DFT results

Crystal & System & Functional & Remark & E_B(Mo 3d5/2) (E_F = 0, calibrated to one experimental line) [eV] & E_B(Mo 3d5/2) − E_B(substrate Mo 3d5/2) [eV] \\
\hline
bare Mo(110) & surface Mo atom (bonded to H and 10 Mo, and to 2 C of the adsorbate; level with the adsorbate-free surface's top heavy atom) beside the adsorbed product of the step Cu(acac)2 → Cu(acac)* + acac*, coverage 0.89 per nm² & RPBE ΔSCF on r2SCAN+rVV10 geometries & its lab check passed, but had no case like this; the product may have lower forms & 227.71 & -0.18 \\